Calculated properties

nonpolar o-phase (Pbcn) Hf0.5Zr0.5O2 (100) film with 6 layers of metal ions and vacuum on both sides, indices based on a 4.9 × 5.7 × 5.2 Å unit cell, layered Hf/Zr ordering, 1 adsorbed H2O per face, 30 Å² surface cell / one-shot HSE06 on r²SCAN+rVV10 orbitals and geometries (remark: the same calculation in r2SCAN+rVV10 missed its lab check; the bare film is only metastable) / adsorption energy per H2O relative to the bare film (negative if favorable): -1.791 eV
unsupported 8-cation-layer (011) slab cleaved from ferroelectric o-ZrO2 (Pca21), c-axis polarization, 3 HF added to each side of the slab, in-plane cell area 38 Å² / PBEsol on r²SCAN+rVV10 geometries (remark: not checked against measurements; includes the effect of the field from its faces' net charge; the bare film is only metastable) / adsorption energy per HF relative to the bare film (negative if favorable): -1.817 eV
a free-standing (011) film of 5 cation layers cut from polar orthorhombic (Pmn21) HfO2, indexed on a 3.4 × 5.1 × 3.8 Å cell, with 2 × (O replaced by 2 F) on each face per 43 Å² cell, faces named by its polarization as cut / LDA on r²SCAN+rVV10 geometries (remark: not checked against measurements; the film left that phase as it relaxed, and what it became depends on the search; rough, as the bare film leaves this phase) / reaction energy ΔE_r of the pristine film with HF, releasing H2O, per O replaced by 2 F (negative if favourable): -1.982 eV